First-principles data

r2SCAN+rVV10 gives Br<sub>8</sub>La<sub>6</sub>Te [R-3] a fraction of daylight transmitted by a 10-nm-thick film of 55 %, an energy width ΔE of the hyperbolic window of 0.94 eV and an interband ε<sub>2</sub> averaged over 800–2500 nm of 8.3.
DFT-r2SCAN predicts that Al<sub>2</sub>IrMn<sub>2</sub>Ni<sub>2</sub>Pt [P-4m2] has a magnetic moment at the Mn site of 3.78 μ_B, a magnetic moment at the Ir site of 0.45 μ_B and a magnetic moment at the Pt site of 0.25 μ_B.
DFT-r2SCAN gives SrMnRuGe2 [I-4m2] a volume-specific absorption cross-section σ<sub>abs</sub>/V of a small sphere in H₂O (400–700 nm) of 15 μm²/μm³ and a volume-specific absorption cross-section σ<sub>abs</sub>/V of a small sphere in H₂O (700–1350 nm) of 6.1 μm²/μm³.
DFT-r2SCAN gives AlMn<sub>2</sub>Nb [P4/mmm] an average volume of manganese atoms by Bader partitioning of 15.3 Å3, an average volume of niobium atoms by Bader partitioning of 16.0 Å3 and an average volume of aluminum atoms by Bader partitioning of 12.7 Å3.
DFT-r2SCAN gives Pt<sub>2</sub>Si<sub>3</sub>Y<sub>2</sub> [Cmcm] an average volume of yttrium atoms by Bader partitioning of 14.7 Å3, an average volume of platinum atoms by Bader partitioning of 21.8 Å3 and an average volume of silicon atoms by Bader partitioning of 17.6 Å3.
r2SCAN+rVV10 predicts that Tl3La2NpSe6 [C2/m] has a computed smallest direct gap of 1.66 eV and a computed band-gap energy (incl. SOC) of 1.39 eV.
r2SCAN+rVV10 gives Hf(HPO4)2·H2O [P21/c] a C<sub>11</sub> of 78.2 GPa, a C<sub>12</sub> of -15.3 GPa, a C<sub>13</sub> of 16.1 GPa, a C<sub>22</sub> of 70.7 GPa, a C<sub>23</sub> of 14.3 GPa and a C<sub>33</sub> of 37.7 GPa.
DFT-HSE06 predicts that Li<sub>4</sub>MnO<sub>12</sub>SnW<sub>2</sub> [P1] has a computed band-gap energy (incl. SOC) of 2.80 eV.
DFT-r2SCAN gives B<sub>3</sub>O<sub>8</sub>Rb<sub>2</sub>Sb [P2<sub>1</sub>/c] a number of electrons in occupied 4p states per Rb atom of 6.0, a DOS-weighted average of E − E<sub>VBM</sub> over occupied Rb 4p states of -8.44 eV, a number of electrons in occupied 5s states per Sb atom of 0.7, a DOS-weighted average of E − E<sub>VBM</sub> over occupied Sb 5s states of -8.75 eV, a number of electrons in occupied 5p states per Sb atom of 1.2 and a DOS-weighted average of E − E<sub>VBM</sub> over occupied Sb 5p states of -5.38 eV.
DFT-r2SCAN gives Sr4F9 [I4/mmm] a volume per atom of 15.2 Å3/atom.
DFT-r2SCAN predicts that FeIrVZn [F-43m] has a V 3d projected DOS at the Fermi level (states/eV per V atom) of 0.59, a Fe 3d projected DOS at the Fermi level (states/eV per Fe atom) of 1.67, an Ir 5d projected DOS at the Fermi level (states/eV per Ir atom) of 0.58 and a Zn 3d projected DOS at the Fermi level (states/eV per Zn atom) of 0.025.
r2SCAN+rVV10 gives C<sub>4</sub>H<sub>16</sub>B<sub>5</sub>NO<sub>11</sub> [P1] an average C Bader charge of 0.19 e, an average H Bader charge of 0.32 e, an average B Bader charge of 2.43 e, an average O Bader charge of -1.53 e and an average N Bader charge of -1.15 e.
r2SCAN+rVV10 shifted to the HSE06 gap gives SnO2Se2Cl8 [C2/c] a n(589 nm) at 19° from the a axis of 1.87, a refractive index (589 nm, 23° from c) of 1.99 and a refractive index n along [010] at λ = 589 nm of 2.01.
r2SCAN+rVV10 gives AuSe<sub>3</sub>TlU [Cmcm] a volume per atom of 26.5 Å3/atom.
DFT-r2SCAN predicts that AgCaSrZn [Amm2] has an unscreened plasma frequency of 4.17 eV, a v<sub>F</sub>,rms of 5.64 ×10⁵ m/s, a ρ<sub>0</sub> × λ of 17.8 ×10⁻¹⁶ Ω m², a ħω_p,min of 3.49 eV, a highest plasma frequency ω<sub>p</sub> in any direction of 4.91 eV and a product of bulk resistivity and mean free path (ρ<sub>0λ</sub>) along the optimal axis of 13.6 ×10⁻¹⁶ Ω m².
DFT-r2SCAN predicts that K2(H3PO4)(SeO4) [Pc] has an electron DOS mass m<sub>de</sub> of 0.72 mₑ, a N<sub>c</sub> at room temperature of 1.5e+19 cm^-3, an energy of the next conduction band above the lowest one of 1.02 eV, a hole effective mass m<sub>p</sub>* of 6.2 mₑ, a m*<sub>DOS</sub>,h of 6.4 mₑ and an effective density of states in the valence band at room temperature of 4.1e+20 cm^-3.
r2SCAN+rVV10 shifted to the HSE06 gap gives CaMgPBr [R-3m] a threshold energy for direct absorption of 1 per micrometer of 3.99 eV, a computed excess of the optical onset over the energy gap of 1.20 eV, a threshold energy for direct absorption of 10 per micrometer of 4.08 eV, a 589 nm absorption coefficient due to k-conserving transitions of 0.00 per μm and an ideal solar cell efficiency for a 0.5 μm thick absorber with direct absorption only of 0.3 %.
r2SCAN shifted to the HSE06 gap predicts that K2Mg2O3 [P21/c] has a threshold energy for direct absorption of 1 per micrometer of 4.91 eV, a computed excess of the optical onset over the energy gap of 0.29 eV, a threshold energy for direct absorption of 10 per micrometer of 5.69 eV, a 589 nm absorption coefficient due to k-conserving transitions of 0.00 per μm and an ideal solar cell efficiency for a 0.5 μm thick absorber with direct absorption only of 0.0 %.
DFT-HSE06 gives CrO<sub>6</sub>PoY [P-31c] a computed band gap E<sub>g</sub> of 1.95 eV.
DFT-r2SCAN predicts that PtAgAu2 [Cm] has an interband ε<sub>2</sub> at 0.5 eV of 60, an interband ε<sub>2</sub> at 0.75 eV of 23, an interband ε<sub>2</sub> at 1 eV of 20, an interband ε<sub>2</sub> at 1.25 eV of 22, an interband ε<sub>2</sub> at 1.5 eV of 19 and an interband ε<sub>2</sub> at 2 eV of 14.
r2SCAN+rVV10 shifted to the HSE06 gap predicts that Cs<sub>2</sub>HISe [P2<sub>1</sub>/m] has a refractive index at 589 nm normal to the bc plane of 1.88, a refractive index n along [010] at λ = 589 nm of 1.89 and a c-axis refractive index at 589 nm of 1.95.
DFT-r2SCAN predicts that Ac<sub>3</sub>MnN<sub>8</sub>Re<sub>2</sub> [P-3m1] has a number of electrons in occupied 3d states per Mn atom of 5.3, a band center ε_3d − E<sub>F</sub> of occupied Mn states of -3.18 eV, a number of electrons in occupied 6d states per Ac atom of 1.3, a band center ε_6d − E<sub>F</sub> of occupied Ac states of -4.96 eV, a number of electrons in occupied 5f states per Ac atom of 0.4 and a band center ε_5f − E<sub>F</sub> of occupied Ac states of -4.26 eV.
DFT-r2SCAN gives Nb<sub>3</sub>RhV<sub>2</sub> [Cmmm] a reflectivity (450 nm) of 57 %, a reflectivity (550 nm) of 60 %, a reflectivity (633 nm) of 64 % and a reflectivity (650 nm) of 65 %.
r2SCAN+U gives In<sub>2</sub>MoO<sub>8</sub>U [Cmmm] a Mo-projected spin moment magnitude from a calculation with spin-orbit coupling of 1.07 μ_B.